DFT results

chalcopyrite magnesium silicon phosphide, substitutional Y impurity at the Mg site, 1/10 substitution | r2SCAN (remark: doubtful) | total spin magnetic moment of the cell: 0.290 Bohr magnetons | largest single-site spin moment (m_max): 0.047 Bohr magnetons
triclinic Ag3Cu3P2S8 (P1), substitutional Co impurity at the Cu site (site 2 of 3), 1/6 substitution | r2SCAN+rVV10 | total spin magnetic moment of the cell: 2 Bohr magnetons | largest single-site spin moment (m_max): 1.809 Bohr magnetons